* bilayer of WSiGeN4 (N-Ge-N-W-N-Si-N from the bottom) on WSiGeN4 (N-Si-N-W-N-Ge-N from the bottom) sliding from AbBcBbA BcCaCcB to AbBcBbA CaAbAaC stacking, stacking order: bottom → top, anions: uppercase: rev-vdW-DF2 (remark: the same calculation in r2SCAN+rVV10 missed its lab check) domain wall (DW) width (shear type, Frenkel-Kontorova estimate) 7.13 nm